Task: estimate the TASK on r²SCAN geometries result for 4H-SiC (P63mc) doped with vanadium to 1.3×10²¹ cm⁻³ (2.78% of the carbon sites) (q = 0 dopants repeated periodically, hexagonal site bonded to 4 Si, r2SCAN lattice constants of the undoped host, Cₛ site symmetry, spin-orbit omitted) (remark: not checked against measurements; another form is close in energy, and other methods may prefer it; one dopant per cell can't show mixed charge states).
Answer: free carriers per dopant in the host bands 0.00

Q: What does DFT-r2SCAN give for 4H-SiC (P63mc) doped with selenium to 1.3×10²¹ cm⁻³ (2.78% of the silicon sites) (r2SCAN cell dimensions of the dopant-free crystal, periodic neutral dopants, k site 4-fold coordinated by C, local point group 3m, spin-orbit effects excluded) (remark: not checked against measurements; another form is close in energy, and other methods may prefer it; one dopant per cell can't show mixed charge states)?
A: The free carriers per dopant in the host bands is 0.00.

Q: What does DFT-r2SCAN give for Zn2SnO4 (P4122) doped with 3.1×10^21 cm^-3 Hf on Zn sites (12.5% substitution) (uncharged dopants in a regular array, each next to 6 oxygen atoms, r2SCAN lattice as before doping, point symmetry 1 at the dopant, SOC ignored) (remark: not checked against measurements; another form is close in energy, and other methods may prefer it; one dopant per cell can't show mixed charge states)?
A: The free carriers per dopant in the host bands is 0.00.

Task: estimate the TASK on r²SCAN geometries result for Ti-substituted Zn2SnO4 (P4122) (6.25% Sn-site substitution, [Ti] = 7.7×10²⁰ cm⁻³) (without spin-orbit coupling, periodic arrangement of neutral dopant atoms, undoped bulk r2SCAN cell dimensions) (remark: not checked against measurements).
Answer: free carriers per dopant in the host bands 0.00

Task: estimate the DFT-r2SCAN result for diamond (Fd-3m) with 1.56% of the C atoms replaced by Si (2.8×10²¹ cm⁻³) (without spin-orbit coupling, periodic arrangement of neutral dopant atoms, undoped bulk r2SCAN cell dimensions) (remark: not checked against measurements).
Answer: free carriers per dopant in the host bands 0.00

Q: What does DFT-r2SCAN give for MgZnO2 (Pmc21) with Hf replacing 6.25% of the Zn atoms, i.e. 1.3×10²¹ Hf atoms per cm³ (ordered alloy supercell, periodic charge-neutral doping, pristine r2SCAN lattice constants, SOC not included) (remark: not checked against measurements; one dopant per cell can't show mixed charge states)?
A: The free carriers per dopant in the host bands is 0.00.

Q: What does DFT-r2SCAN give for diamond (Fd-3m) with 1.56% of the C atoms replaced by Te (2.8×10²¹ cm⁻³) (without spin-orbit coupling, r2SCAN cell size and shape kept as before doping, periodically spaced neutral dopants, local point group 3m) (remark: not checked against measurements; another form is close in energy, and other methods may prefer it; one dopant per cell can't show mixed charge states)?
A: The free carriers per dopant in the host bands is 0.00.

Task: estimate the TASK on r²SCAN geometries result for F-43m InAs containing 2.8×10²⁰ cm⁻³ of Sb_As defects (1.56% of As sites) (ordered neutral dopants, r2SCAN+rVV10 lattice parameters of the pristine host, spin-orbit coupling neglected) (remark: not checked against measurements).
Answer: free carriers per dopant in the host bands 0.00